Calculated properties

Compound, Space group, Case, Functional, Result
MgPd₂Ga, P4/mmm, "neutral interstitial hydrogen, 32-atom supercell", DFT (r2SCAN), electronic DOS in a window of about ±0.4 eV centered on the Fermi energy 0.325 states/eV per atom
Sr₂GeNAs (010), P2₁/m, thickness t = 5.9 Å, DFT (r2SCAN), electron affinity χ 2.55 eV
HfPt2O6, P-31m, -, DFT (PBEsol), atomic volume 11.3 A^3/atom
FrLuS₂ (112̄0), R3̄m, thickness t = 4.0 Å, hybrid DFT (HSE06), calculated band gap Eg 3.71 eV
ZrCoZn (101̄0), P6̄2m, thickness t = 11.7 Å, DFT (r2SCAN), γ_surf 2.02 J m⁻²
Hg₃Zn₅S₆Se₂, P3m1, "neutral selenium vacancy defect (site 1 of 2), pure-element reservoirs, 48-atom supercell", DFT (r2SCAN), ΔEf 0.64 eV
anticotunnite dimagnesium silicide (001), -, thickness t = 8.0 Å, hybrid DFT (HSE06), electronic DOS in a window of about ±0.2 eV centered on the Fermi energy 0.109 states/eV per atom
CaMgAu₂ (110), P4/mmm, thickness t = 12.1 Å, r2SCAN+SOC, work function Φ 3.33 eV